Simulation summary

At the r2SCAN level, an H atom (of a hydroxyl; nearest O at 0.969 and 2.31 Å; its O has Ga at 1.83 Å (which has 4 O)) at interstitial H (charge -1; as a hydroxyl; nearest metals Ga at 2.3 Å, Ga at 2.8 Å, In at 3.3 Å, In at 3.3 Å and In at 3.6 Å) in a-InGaZnO4 (cooling rate 270 K/ps) (remark: such values missed their lab check, which had only other elements; a learned potential made the glass; metals trap two of the electrons, and in HSE06 such forms are almost never as stable as charge +1) shows a ²H C_Q of 0.297 MHz and an electric field gradient asymmetry parameter of 0.05.